Computed values

gaseous SiF2(CH3)2, 10 Pa in 100 Pa of N2
functional: unimolecular rate theory on CCSD(T)//PBE0-D3(BJ)
remark: the same calculation in ωB97M-V missed its lab check on main-group rates; faster routes may be missing
log10 of an upper bound on the total one-step unimolecular decomposition rate in s⁻¹ at 100 °C: -38.2
log10 of an upper bound on the total one-step unimolecular decomposition rate in s⁻¹ at 200 °C: -26.2
log10 of an upper bound on the total one-step unimolecular decomposition rate in s⁻¹ at 300 °C: -18.4
log10 of an upper bound on the total one-step unimolecular decomposition rate in s⁻¹ at 400 °C: -12.9
conservative (lower-bound) decomposition temperature, total one-step unimolecular rate of 0.01 s⁻¹: 760 °C

gaseous Al(CH3CH(CH2)CH3)2(CH2CHCH2), 10 Pa in 100 Pa of N2
functional: unimolecular rate theory on ωB97M-V//PBE0-D3(BJ)
remark: this method missed its lab check on main-group rates
log10 of an upper bound on the total one-step unimolecular decomposition rate in s⁻¹ at 100 °C: -3.0
log10 of an upper bound on the total one-step unimolecular decomposition rate in s⁻¹ at 200 °C: 0.5
log10 of an upper bound on the total one-step unimolecular decomposition rate in s⁻¹ at 300 °C: 2.7
log10 of an upper bound on the total one-step unimolecular decomposition rate in s⁻¹ at 400 °C: 4.3
conservative (lower-bound) decomposition temperature, total one-step unimolecular rate of 0.01 s⁻¹: 125 °C

gaseous NbOCl3, 10 Pa in 100 Pa of N2
functional: unimolecular rate theory on CCSD(T)//PBE0-D3(BJ)
remark: the same calculation in ωB97M-V missed its lab check on main-group rates
log10 of an upper bound on the total one-step unimolecular decomposition rate in s⁻¹ at 100 °C: -42.4
log10 of an upper bound on the total one-step unimolecular decomposition rate in s⁻¹ at 200 °C: -30.1
log10 of an upper bound on the total one-step unimolecular decomposition rate in s⁻¹ at 300 °C: -22.3
log10 of an upper bound on the total one-step unimolecular decomposition rate in s⁻¹ at 400 °C: -16.9

gaseous WOCl, 10 Pa in 100 Pa of N2
functional: unimolecular rate theory on r2SCAN-D4//PBE0-D3(BJ)
remark: the same calculation in ωB97M-V missed its lab check on main-group rates; spin-orbit coupling is treated only roughly; a ground state's spin is unsure
log10 of an upper bound on the total one-step unimolecular decomposition rate in s⁻¹ at 100 °C: -57.8
log10 of an upper bound on the total one-step unimolecular decomposition rate in s⁻¹ at 200 °C: -43.5
log10 of an upper bound on the total one-step unimolecular decomposition rate in s⁻¹ at 300 °C: -34.3
log10 of an upper bound on the total one-step unimolecular decomposition rate in s⁻¹ at 400 °C: -27.8

gaseous SiI3N(C(CH3)(NCH3))(CH3), 10 Pa in 100 Pa of N2
functional: unimolecular rate theory on PBE0-D3(BJ)
remark: the same calculation in ωB97M-V missed its lab check on main-group rates; faster routes may be missing
log10 of an upper bound on the total one-step unimolecular decomposition rate in s⁻¹ at 100 °C: -19.3
log10 of an upper bound on the total one-step unimolecular decomposition rate in s⁻¹ at 200 °C: -11.5
log10 of an upper bound on the total one-step unimolecular decomposition rate in s⁻¹ at 300 °C: -6.4
log10 of an upper bound on the total one-step unimolecular decomposition rate in s⁻¹ at 400 °C: -2.8
conservative (lower-bound) decomposition temperature, total one-step unimolecular rate of 0.01 s⁻¹: 430 °C

gaseous Al(MeCp)(CH3)2, 10 Pa in 100 Pa of N2
functional: unimolecular rate theory on ωB97M(2)//PBE0-D3(BJ)
remark: the same calculation in ωB97M-V missed its lab check on main-group rates
log10 of an upper bound on the total one-step unimolecular decomposition rate in s⁻¹ at 100 °C: -14.1
log10 of an upper bound on the total one-step unimolecular decomposition rate in s⁻¹ at 200 °C: -8.4
log10 of an upper bound on the total one-step unimolecular decomposition rate in s⁻¹ at 300 °C: -4.6
log10 of an upper bound on the total one-step unimolecular decomposition rate in s⁻¹ at 400 °C: -1.9
conservative (lower-bound) decomposition temperature, total one-step unimolecular rate of 0.01 s⁻¹: 395 °C

gaseous MoOBr2, 10 Pa in 100 Pa of N2
functional: unimolecular rate theory on ωB97M-V//PBE0-D3(BJ)
remark: this method missed its lab check on main-group rates
log10 of an upper bound on the total one-step unimolecular decomposition rate in s⁻¹ at 100 °C: -36.3
log10 of an upper bound on the total one-step unimolecular decomposition rate in s⁻¹ at 200 °C: -26.0
log10 of an upper bound on the total one-step unimolecular decomposition rate in s⁻¹ at 300 °C: -19.4
log10 of an upper bound on the total one-step unimolecular decomposition rate in s⁻¹ at 400 °C: -14.8

gaseous cyclo[C(CH(CH3)2)CH2CH2CH(CH3)CH2CH], 10 Pa in 100 Pa of N2
functional: unimolecular rate theory on PBE0-D3(BJ)
remark: the same calculation in ωB97M-V missed its lab check on main-group rates; faster routes may be missing
log10 of an upper bound on the total one-step unimolecular decomposition rate in s⁻¹ at 100 °C: -21.7
log10 of an upper bound on the total one-step unimolecular decomposition rate in s⁻¹ at 200 °C: -13.3
log10 of an upper bound on the total one-step unimolecular decomposition rate in s⁻¹ at 300 °C: -7.6
log10 of an upper bound on the total one-step unimolecular decomposition rate in s⁻¹ at 400 °C: -3.5
conservative (lower-bound) decomposition temperature, total one-step unimolecular rate of 0.01 s⁻¹: 450 °C

gaseous CH3CCC(CH3)O, 10 Pa in 100 Pa of N2
functional: unimolecular rate theory on CCSD(T)//PBE0-D3(BJ)
remark: the same calculation in ωB97M-V missed its lab check on main-group rates; faster routes may be missing
log10 of an upper bound on the total one-step unimolecular decomposition rate in s⁻¹ at 100 °C: -32.0
log10 of an upper bound on the total one-step unimolecular decomposition rate in s⁻¹ at 200 °C: -21.3
log10 of an upper bound on the total one-step unimolecular decomposition rate in s⁻¹ at 300 °C: -14.3
log10 of an upper bound on the total one-step unimolecular decomposition rate in s⁻¹ at 400 °C: -9.4
conservative (lower-bound) decomposition temperature, total one-step unimolecular rate of 0.01 s⁻¹: 645 °C

gaseous SiF2, 10 Pa in 100 Pa of N2
functional: unimolecular rate theory on PBE0-D3(BJ)
remark: the same calculation in ωB97M-V missed its lab check on main-group rates
log10 of an upper bound on the total one-step unimolecular decomposition rate in s⁻¹ at 100 °C: -76.3
log10 of an upper bound on the total one-step unimolecular decomposition rate in s⁻¹ at 200 °C: -58.1
log10 of an upper bound on the total one-step unimolecular decomposition rate in s⁻¹ at 300 °C: -46.3
log10 of an upper bound on the total one-step unimolecular decomposition rate in s⁻¹ at 400 °C: -38.0

gaseous ZrBr4, 10 Pa in 100 Pa of N2
functional: unimolecular rate theory on CCSD(T)//PBE0-D3(BJ)
remark: the same calculation in ωB97M-V missed its lab check on main-group rates
log10 of an upper bound on the total one-step unimolecular decomposition rate in s⁻¹ at 100 °C: -39.4
log10 of an upper bound on the total one-step unimolecular decomposition rate in s⁻¹ at 200 °C: -27.6
log10 of an upper bound on the total one-step unimolecular decomposition rate in s⁻¹ at 300 °C: -20.1
log10 of an upper bound on the total one-step unimolecular decomposition rate in s⁻¹ at 400 °C: -15.0

gaseous Rh(EtCp)(CO)2, 10 Pa in 100 Pa of N2
functional: unimolecular rate theory on PBE0-D3(BJ)
remark: the same calculation in ωB97M-V missed its lab check on main-group rates; a ground state's spin is unsure
log10 of an upper bound on the total one-step unimolecular decomposition rate in s⁻¹ at 100 °C: -14.9
log10 of an upper bound on the total one-step unimolecular decomposition rate in s⁻¹ at 200 °C: -7.9
log10 of an upper bound on the total one-step unimolecular decomposition rate in s⁻¹ at 300 °C: -3.3
log10 of an upper bound on the total one-step unimolecular decomposition rate in s⁻¹ at 400 °C: -0.1
conservative (lower-bound) decomposition temperature, total one-step unimolecular rate of 0.01 s⁻¹: 340 °C